Simulation summary

Task: estimate the the study of doping limits (r2SCAN+rVV10, against HSE06's band edges) result for Ga2TeS2 (#9).
Answer: p-type Fermi-level pinning energy above the valence-band maximum -0.38 eV and upper limit of the Fermi level under n-type doping, measured down from the CBM 0.26 eV

Task: estimate the DFT (r2SCAN) result for a neutral C monovacancy (V(C)) in UMoC2 (#62) (C-rich).
Answer: E_form 1.25 eV

Q: What does DFT (r2SCAN) give for Nb2W3 (I4/mmm)?
A: The D_calc is 14.74 g/cc, the ΔE vs. competing phases is 9 meV/atom, the cohesive energy E_c is 7.40 eV/atom and the density of states at the Fermi level is 0.47 per eV per atom.

Q: What does DFT (r2SCAN) give for ThHf3N5 (#63)?
A: The volume is 12.9 Å³/atom.

Q: What does DFT (r2SCAN) give for a (1 0 0)-oriented surface of antiperovskite Pr3InN (#221)?
A: The surface energy per unit area is 0.99 J/m².

Task: estimate the DFT (r2SCAN) result for K4CdAs2 (#166).
Answer: ΔE for the lowest-energy site swap of two unlike atoms 1.33 eV

Task: estimate the DFT (r2SCAN) result for Rb8Ta6O19 (#87).
Answer: formation energy -2.76 eV/atom

Task: estimate the DFT (r2SCAN) result for Ba7BiRu16O48 (#157).
Answer: volume 14.7 Å³/atom

Q: What does DFT (r2SCAN) give for the (001) surface of TiMn2Al5 (I4/mmm)?
A: The surface energy per unit area is 1.85 J/m².

Task: estimate the DFT (r2SCAN) result for Hf5ZrN6 (#164).
Answer: modulus of rigidity (G) 153 GPa and Young's modulus (Y) 386 GPa

Task: estimate the DFT (r2SCAN) result for Nd3TiSb5 (#193).
Answer: ΔE for the lowest-energy site swap of two unlike atoms 2.58 eV

Q: What does r2SCAN+rVV10 give for GeSb2Te4 (#160)?
A: The modulus of rigidity (G) is 22 GPa and the Young's modulus (Y) is 53 GPa.

Task: estimate the DFT (r2SCAN) result for Ba2MnTiO6 (#166).
Answer: D_calc 6.06 g/cc, ΔE vs. competing phases 26 meV/atom and cohesive energy E_c 5.90 eV/atom

Q: What does RPBE give for a (1 3 0)-oriented surface of W7Mo5 (#65)?
A: The adsorption energy of atomic oxygen at the GGA-RPBE level is -1.51 eV.

Q: What does DFT (r2SCAN) give for a (21-30)-oriented surface of CeNiAl (#189) (no spin)?
A: The surface energy per unit area is 1.55 J/m².

Task: estimate the QSGW with the vertex result for Hf3GeO8 (#121).
Answer: vertex-corrected QSGW band gap 7.93 eV and minimum vertical gap E_g,dir at the vertex-corrected QSGW level 8.10 eV